Calculated properties

| formula | space group | case | theory | result |
|---|---|---|---|---|
| hexagonal Zn3Sc2N4 | No. 194 | - | PET-MAD, harmonic, on a structure that the potential relaxed and DFT didn't | MLIP-predicted lowest ω_opt(Γ) (< 0 if imaginary) 52 1/cm; MLIP highest zone-center phonon frequency without the non-analytical correction 627 1/cm; phonon ω_min over cell-doubling q (ML potential, < 0 if imaginary) 29 1/cm; wavenumber of the largest imaginary mode from a machine-learned force field (written as negative, 0 if absent) 0 1/cm; highest phonon frequency from a machine-learned interatomic potential 740 1/cm; MLIP-predicted mean phonon wavenumber 330 1/cm |
| orthorhombic BaCuTaTe4 | No. 23 | - | r2SCAN | mass density 5.97 g/cm^3; cohesive energy 4.06 eV/atom |
| tetragonal TiNi5Ge | No. 139 | - | r2SCAN | ΔHf -0.37 eV/atom |
| tetragonal VOs2 | No. 141 | along: 0 0 1 | r2SCAN | c-axis ideal tensile strength σ_ideal 33.7 GPa; strain at ultimate tensile strength (UTS) 16 % |
| Pd5Si2F2 | P21 | - | r2SCAN | magnetic moment per atom 0.00 Bohr magnetons per atom |
| SrRh2Se4 | Pnma | - | r2SCAN+rVV10 | mean atomic volume 20.8 Å³/atom |
| orthorhombic MnIrGe | No. 62 | - | r2SCAN+rVV10 | ΔHf -0.41 eV/atom |
| orthorhombic V2AuGe | No. 59 | - | r2SCAN | mean atomic volume 15.2 Å³/atom |
| Cu3MoO6 | P-1 | - | r2SCAN | calculated band gap 0.00 eV |
| rhombohedral In4Hf3O12 | No. 146 | - | DD-r2SCANH with spin-orbit coupling | DD-r²SCANH Eg(min. direct) − Eg(fundamental) 0.10 eV |
| K2Na2VMo3O12 | P4mm | - | the RPA on the volume (on PBEsol's orbitals) | volume in the random-phase approximation 11.66 Å³/atom |
| cubic Fe2PdS4 | No. 227 | - | r2SCAN+rVV10 | mean atomic volume 16.0 Å³/atom |
| monoclinic GdNbSiN4 | No. 15 | - | r2SCAN+rVV10 | calculated band gap 2.33 eV |
| orthorhombic ScNb2Pd | No. 51 | - | r2SCAN | ΔHf -0.41 eV/atom |
| triclinic Be2Ni5Mn4Al2Ge5O24 | No. 1 | - | r2SCAN | mass density 5.22 g/cm^3; energy above the lowest-energy combination of other phases 58 meV/atom; cohesive energy 5.26 eV/atom |
| Y2PtAl | Amm2 | - | r2SCAN | magnetic moment per atom 0.00 Bohr magnetons per atom |